Calculated properties

LDA gives LiLaBi2O7 (No. 119) (remark: doubtful) a DOS within ~0.4 eV of EF of 0.115 states/eV per atom.

revPBE gives ordered CoGe0.5Si0.5 (No. 4) (under uniaxial strain of -1.5% in the [001] direction) a DOS within ~0.4 eV of EF of 0.433 states/eV per atom.

RPBE predicts that Al6N5P (No. 156) has a DOS within ~0.4 eV of EF of 0.069 states/eV per atom.

LDA gives FePt2Ni9 (No. 65) a DOS within ~0.4 eV of EF of 1.394 states/eV per atom, a near-EF spin polarization of -47.24 % and a largest local magnetic moment (spin contribution) of 2.831 μ_B.

revTPSS gives ordered VMoGe1.5Si2.5 (No. 38) (in the Nb2Mo2Ge3Si5 lattice) a DOS within ~0.4 eV of EF of 0.382 states/eV per atom.

WC gives RbOs2O6 beta-pyrochlore (-2.25% biaxial (001) strain at constant perpendicular cell length) a DOS within ~0.4 eV of EF of 0.579 states/eV per atom.

GGA-PBE predicts that δ-molybdenum mononitride (No. 186) (under uniaxial strain of -1.5% in the [0001] direction) has a DOS within ~0.4 eV of EF of 0.389 states/eV per atom.

r2SCAN+D3(BJ) predicts that AuCu2Sn3 (No. 8) has a DOS within ~0.4 eV of EF of 0.336 states/eV per atom.